crystal & symmetry & case & method & calculated VBM–CBM gap [eV] \\
\hline
trigonal Sc$_{2}$AlRu$_{3}$ & P$\bar{3}$m1, trigonal & - & WC & 0.00 \\
orthorhombic TaNbN$_{2}$ (100) & Imm2, orthorhombic & 8.8 Å film & DFT-PBEsol & 0.00 \\
Ga3AsSb2 & Cmc21 & (110) surface, 12.4 Å film & DFT-PBEsol & 0.78 \\
tetragonal Ti$_{2}$Ru$_{2}$IrRhAl$_{2}$ & I4mm, tetragonal & - & DFT-PBEsol & 0.00 \\